[HSE06] Al7BN8 in Cm, interstitial Cr, an ordered alloy, with the pure elements as reservoirs (remark: a lower state may be missing; a hybrid suits this metal reservoir poorly; not checked against measurements): defect formation energy of the -3 charge state for EF at the valence band edge = 15.90 eV
[r²SCAN with HSE06 band edges] zinc-blende AlP, interstitial Pt atom (Pt_{i}), growth conditions chosen to minimise the dopant's formation energy, Pt chemical potential -1.29 eV referenced to the element (remark: a lower state may be missing; not checked against measurements): defect formation energy of the +2 charge state for EF at the valence band edge = 1.83 eV, defect formation energy of the +1 charge state for EF at the valence band edge = 2.03 eV, defect formation energy of the 0 charge state for EF at the valence band edge = 2.66 eV, defect formation energy of the -1 charge state for EF at the valence band edge = 5.50 eV, midgap formation energy = 2.66 eV